formula  symmetry  functional  result
MoB4  Immm  revTPSS  density of states within about 0.2 eV of the Fermi energy 0.081 states/eV per atom
monoclinic Cd3Zn2S3Se2  No. 8  r2SCAN  calculated band gap 1.52 eV